Computed values

r²SCAN+rVV10 run on Si₃₀B₈O₇₂ model of borosilicate glass with four B for every 15 Si, reaction B-O + HF → B-F + H-O of one molecule with one B-O bond, at one 1.36 Å bond picked as typical, with the attacked B bonded to 3 O, and the leaving O to 1 B and 1 Si at an angle of 143° to the bond, with the molecule beside it, before it reacts (remark: the glass is a bond-switching model) finished: atoms-in-molecules (AIM) charge on the B undergoing attack = 2.44 e, partial charge (Bader) on the leaving O = -1.63 e, q_Bader(F of the molecule) = -0.78 e, partial charge (Bader) on the transferred H = 0.75 e
r²SCAN+rVV10 run on SiBCN (amorphous, 8 at% H, model formula Si₂₈B₂₄N₅₄C₈H₁₀), reaction B-N + HF → B-F + H-N of one molecule with one B-N bond, at one 1.45 Å bond picked for a low transition state and for a low product, with the attacked B bonded to 3 N, and the leaving N to 1 H and 2 B at angles of 104° and 118° to the bond, in the product (remark: the glass is a bond-switching model; the attacked bond doesn't fully break) finished: atoms-in-molecules (AIM) charge on the B undergoing attack = 2.34 e, partial charge (Bader) on the leaving N = -1.74 e, q_Bader(F of the molecule) = -0.86 e, partial charge (Bader) on the transferred H = 0.45 e
r²SCAN+rVV10 run on amorphous sp²-bonded BN, reaction B-N + HF → B-F + H-N of one molecule with one B-N bond, at one 1.46 Å bond picked as typical, with the attacked B bonded to 3 N, and the leaving N to 3 B at angles of 121° and 129° to the bond, at the transition state (remark: the glass is a bond-switching model) finished: atoms-in-molecules (AIM) charge on the B undergoing attack = 2.30 e, partial charge (Bader) on the leaving N = -2.17 e, q_Bader(F of the molecule) = -0.76 e, partial charge (Bader) on the transferred H = 0.61 e
r²SCAN+rVV10 run on BPSG with an atomic ratio B:P:Si = 3:2:14 (modeled as Si₂₈B₆P₄O₇₅), reaction B-O + H2O → B-OH + H-O of one molecule with one B-O bond, at one 1.38 Å bond picked as typical, with the attacked B bonded to 3 O, and the leaving O to 1 B and 1 P at an angle of 142° to the bond, at the transition state (remark: the glass is a bond-switching model) finished: atoms-in-molecules (AIM) charge on the B undergoing attack = 2.43 e, partial charge (Bader) on the leaving O = -1.48 e, q_Bader(O of the molecule) = -1.40 e, partial charge (Bader) on the transferred H = 0.65 e